perovskite SrTiO3:Zn (1 Zn_Sr per 8 f.u.) (stress-free, space group Amm2, pseudocubic axes a ≤ b ≤ c) was studied in DFT-LDA (remark: the same calculation in PBEsol on the r2SCAN+rVV10 structure missed its lab check), where its ε_∞ along a equals 6.26, its optical dielectric constant along the b axis equals 5.89 and its ε_∞ along c equals 5.89.
subsurface interstitial H under the Ir(100) surface (1.7 H atoms/nm², most stable site 2.15 to 4.3 Å deep) was studied in BEEF-vdW on rescaled rev-vdW-DF2 geometries (remark: the same calculation in rev-vdW-DF2 missed its lab check on pure metals; the real surface reconstructs, unlike this one), where its incorporation energy of H with μ_H = ½ E(H2) (gas-phase molecule, negative if exothermic) equals 1.08 eV.
gallium nitride (GaN) (P6_3mc, hexagonal) (WZ, isotropic in-plane tensile strain in (0001), out-of-plane σ_zz = 0) was studied in HSE06 on r²SCAN geometries (remark: not checked against measurements), where its ideal biaxial strength estimated at the r2SCAN peak strain equals 33.2 GPa.
The reaction O-Hf(NEtMe)3* + OH → O-Hf(NEtMe)2(OH)* + NEtMe (ligand's substitution by a radical; following O-H* + Hf(NEtMe)4 → O-Hf(NEtMe)3* + HNEtMe; the grafted Hf is bonded to two O of the surface) on monoclinic HfO2(-111) with hydroxyl coverages of 2.3 OH/nm² (terminal) and 2.3 OH/nm² (bridging) (in-plane supercell area 1.31 nm²) was studied in r²SCAN+rVV10, where its zero-point vibrational energy (ZPVE) correction to the reaction energy between separated reactants and separated products equals -0.01 eV.
Within r2SCAN meta-GGA, hydrogen at an interstitial site (H_i) in zinc-blende ZnS (lowest-energy configuration for each charge state) (remark: not checked against measurements) is found to have an ε(-/+) − E_v of 1.70 eV, a shift per unit pressure of the (+1/-1) defect level measured from the valence band edge, E_T − E_V of -32 meV/GPa and a rate of change with pressure of E_C − E_T for the (+1/-1) level of 91 meV/GPa.
Within PBE0-D3(BJ)//ωB97X-D3(BJ), the gas-phase ligand exchange Al(CH3CH(CH3)O)(CH3)2 + AlCl3 → Al(CH3CH(CH3)O)(CH3)Cl + Al(CH3)Cl2 (remark: not checked against measurements) is found to have an enthalpy change of the reaction at 298 K of -30.5 kJ mol⁻¹.
Within one-shot HSE06 on r²SCAN+rVV10 orbitals and geometries, an unsupported 6-cation-layer ZrO2 (101) slab cleaved from the tetragonal P42/nmc phase (indexed on a 3.6 × 3.6 × 5.2 Å cell, bare, doped with 1 Ti for Zr per 45 Å² cell, dopants in the second cation layer) (remark: the same calculation in r2SCAN+rVV10 missed its lab check) is found to have a Ti segregation energy relative to the film centre (negative if favourable) of -0.154 eV per Ti.
The boron-fluorine pair (BC–FC) in 4H-silicon carbide (4H structure, net charge +2, Cs-symmetric geometry) was studied in PBEsol at r²SCAN's lattice, where its ⟨d(B–Si)⟩ over 3 Si neighbors of the defect B equals 1.891 Å and its F-Si bond distance at the defect site equals 1.899 Å.
Rhenium at the zirconium position (ReZr) in baddeleyite (zirconia) (spin state with total moment 2 μB for defect charge +1 and 3 μB for defect charge 0) was studied in r²SCAN + one-dimensional multiphonon theory with HSE06 coupling (remark: a lower electronic state was found; the host also self-traps holes; from an extrapolated curve; such values missed their lab check badly, and real capture can be far faster), where its σ_p(T = 300 K) for direct multiphonon capture of a hole at a defect of charge 0 equals 5.1e-19 cm².
the first transition state in the aqueous cleavage of the Si-C bond of Si(CH2SiH3)2(OH)-CH2SiH3 (a cluster model of SiC or SiCO) by OH⁻ (3 further explicit waters, etchant at 1 mol/L, associative path; at this point: Si-O forms) was studied in B3LYP-D4/C-PCM, where its length of the Si–C bond to the leaving group equals 1.883 Å, its unsigned wavenumber of the imaginary mode equals 130 cm^-1, its interatomic distance r(Si-O) for the developing bond equals 2.458 Å and its angle between the forming bond and the leaving-group bond equals 81 deg.
The nitrogen-phosphorus pair (NO–PSi) in α-quartz silica (charge 0, C1 symmetry, local vibrational mode: the 2nd highest of 3, mostly of atoms other than the defect's N and P, in a phonon gap) was studied in PBEsol at r²SCAN's lattice (remark: its lab check passed, but had no case like this), where its harmonic frequency equals 995 cm^-1.
Within ωB97X-D3(BJ), the gas-phase addition pathway from RuOF4 + NH3 to Ru(NH2)(OH)F4 (remark: spin-contaminated) is found to have a net atomic charge of Ru in the product from Hirshfeld population analysis of 0.88 e.
Within r2SCAN meta-GGA, GaAs (F-43m) with Ge on 3.12% of the As sites (6.9×10²⁰ cm⁻³) (periodic array of neutral dopants, at the undoped r2SCAN lattice) (remark: the same calculation in HSE06 missed its lab check) is found to have a relative change in the optical effective mass due to spin-orbit coupling for the undoped host at the same hole density in the rigid-band approximation of 23 %.
CH2C(O)CHN(CH2)CH2O* → CH2NCHC(CH2)O* + HCHO* on Cu(111) was studied in r²SCAN+rVV10//rev-vdW-DF2 (remark: not checked against measurements), where its reaction energy relative to isolated adsorbed species, without coadsorbate interactions equals 0.66 eV.
A Zn atom (with a share of the trapped electrons; neighbours O at 1.97, 2.04 and 2.12 Å; nearest metal Ga at 2.55 Å; 1.8 Å from the defect) at an O vacancy (charge 0; the missing O was bonded to 2 Ga and 2 Zn; nearest metals Ga at 1.5 Å, Zn at 1.8 Å, Zn at 1.9 Å, Ga at 2.4 Å and Zn at 3.5 Å) in amorphous InGaZnO4 (cooled at 3 K/ps) was studied in r2SCAN meta-GGA (remark: not checked against measurements; a learned potential made the glass; with the core hole its sign may differ), where its initial-state Zn 1s core-level binding energy shift relative to the Zn average in the defect-free film equals 0.80 eV and its initial-state Zn 1s core-level shift (CLS) from the same atom's binding energy in the pristine structure equals 0.53 eV.
Within GGA-PBEsol, Mg on Ag's site in Ag (Fm-3m) (remark: this method missed its lab check) is found to have a principal value of the isotropic elastic dipole tensor, P (positive = expansive) of 0.9 eV.
t-ZrO2 (space group P42/nmc) co-doped with 12.5% Al and 6.25% Ge on cation sites plus 3.12% compensating V_O per O site (zero stress, one Zr26Al4Ge2O62 special quasirandom structure (SQS)) was studied in GGA-PBEsol (remark: the same calculation in r2SCAN+rVV10 missed its lab check; the tetragonal cell is distorted, and is tetragonal only on average), where its orientationally averaged static dielectric constant, clamped cell equals 27.4, its minimum principal value of the static relative permittivity tensor at fixed strain equals 22.0, its middle principal static relative permittivity at fixed strain equals 26.8 and its ε_max^S (static, largest principal value) equals 33.5.
Within GGA-PBEsol, interstitial Cr in β-Si3N4 (P63/m) (in the lowest form on its migration path) (remark: the supercell may bias an open shell's anisotropy; not checked against measurements) is found to have a lowest principal value of the defect elastic dipole, q = +1, Fermi energy at the valence-band maximum (expansion positive) of 2.9 eV, a second-largest principal value of the elastic dipole tensor P_ij at q = +1 with the Fermi level at the valence band edge (positive sign for expansion) of 5.0 eV and a largest elastic dipole eigenvalue at charge +1, Fermi energy at the valence-band maximum (positive if the lattice expands) of 5.0 eV.
gaseous NbF2⁻ (triplet, anion of: niobium difluoride) was studied in ωB97X-D3(BJ), where its ω_harm (mode 1 of 4, numbered by increasing wavenumber) equals 60 cm^-1, its ω_harm (mode 2 of 4, numbered by increasing wavenumber) equals 65 cm^-1, its ω_harm (mode 3 of 4, numbered by increasing wavenumber) equals 574 cm^-1 and its ω_harm (mode 4 of 4, numbered by increasing wavenumber) equals 602 cm^-1.
high-pressure orthorhombic tungsten dioxide was studied in rev-vdW-DF2, where its d_min(O-O) equals 2.652 Å, its shortest O-W interatomic distance equals 1.986 Å and its d_min(W-W) equals 2.540 Å.
Within BEEF-vdW on rev-vdW-DF2 geometries, an ordered monolayer of the thiol C6H6S (R-SH → RS* + ½ H2, R = phenyl) on pristine (110) facet of Mo (3.58 molecules/nm², 1 per cell) (remark: this kind of calculation missed its lab check; such changes were mostly too negative) is found to have a coating-induced work function change of -1.01 eV.
Within r2SCAN meta-GGA, Co at the Mo(110)/TiN(111) coincidence interface with Ti-terminated TiN (most stable solute position, Γ = 1/0.98 atoms/nm², 14:13 interface supercell, twisted by 0.8°, TiN lattice strained 0.2% and -2.7%) (remark: an idealized interface, with no sites tried inside the TiN) is found to have a nearest Ti neighbour distance from the Co solute of 2.66 Å, a nearest Mo neighbour distance from the Co solute of 2.67 Å, a nearest N neighbour distance from the Co solute of 3.55 Å, a Bader charge on the Co solute atom of -0.55 e, a local magnetic moment of the Co solute from Hirshfeld analysis of 1.81 μ_B and an atomic volume of the Co solute (Voronoi) of 15.8 Å^3.
Within DD-PBE0 on HSE06 geometries, an yttrium vacancy (VY) in cubic yttrium oxide (Ia-3, cubic) (charge +1, spin 1, on the Y site with 6 O at a mean 2.28 Å, about C1 symmetry, nucleus: O with 1 O at 1.32 Å and 2 Y at 2.58 to 2.62 Å, 3.84 Å from the atom with the most spin, mean of 2 alike) (remark: the state is in doubt) is found to have an isotropic ¹⁷O hyperfine constant A_iso of -24.0 MHz, a uniaxial hyperfine constant b of the oxygen-17 nucleus (A∥ = a + 2b) of -42.4 MHz and a Voronoi spin population of the atom of 0.482 electrons.
Within GGA-PBEsol, polar orthorhombic (Pca21) HfO2 with Ce on 9.38% of the cation sites (zero stress, one Hf29Ce3O64 SQS supercell, coherent switching path through the t-phase) (remark: the same calculation in r2SCAN+rVV10 missed its lab check; real films switch at far lower fields) is found to have a forward-switching intrinsic E_c, from the steepest gradient of the energy–polarization path of 14.5 MV/cm and an ideal coercive field from the steepest point of the switching energy profile, backward of 13.5 MV/cm.